PW91 predicts that an In atom occupying a Ge lattice site (site 2 of 3) in SnGe3Si2N8 (Pm, No. 6) (on 1 of 6 sublattice sites) has a net magnetic moment of the simulation cell (spin only) of 1 μB and a highest spin moment of any atom of 0.233 μB.